We ran PBEsol on the (010) surface of ZrTiC2 (Pmmn) (9.6 Å film) and found that its density of states within about 0.2 eV of the Fermi level is 0.209 states/eV per atom.
We ran PBEsol on a (110)-oriented RuCoSi<sub>2</sub> surface (P4/mmm, #123) (thickness t = 6.1 Å) and found that its density of states within about 0.2 eV of the Fermi level is 0.399 states/eV per atom.
We ran WC on ZrTaMo (Cmmm) and found that its density of states within about 0.2 eV of the Fermi level is 1.147 states/eV per atom.
We ran PBEsol on the (100) surface of CeRu2Si2 (I4/mmm) (4.2 Å film) and found that its density of states within about 0.2 eV of the Fermi level is 0.795 states/eV per atom.
When a (10-10)-oriented RuCu<sub>2</sub>Al<sub>6</sub> surface (P-3m1, #164) (thickness t = 7.1 Å) is calculated with r2SCAN, the density of states within about 0.2 eV of the Fermi level is 0.447 states/eV per atom.
When TiSnSe<sub>4</sub> (P2/m, #10) is calculated with PBEsol, the density of states within about 0.2 eV of the Fermi level is 0.298 states/eV per atom.
When a (100)-oriented NaMnP surface (P4/nmm, #129) (thickness t = 5.6 Å) is calculated with PBE, the density of states within about 0.2 eV of the Fermi level is 0.545 states/eV per atom, the spin polarisation near the Fermi level is -46.35 % and the largest spin moment on one atom is 2.863 μB.
We ran r2SCAN+SOC on the (001) surface of Pt (platinum) (Fm-3m, #225) (thickness t = 9.9 Å) and found that its density of states within about 0.2 eV of the Fermi level is 1.577 states/eV per atom.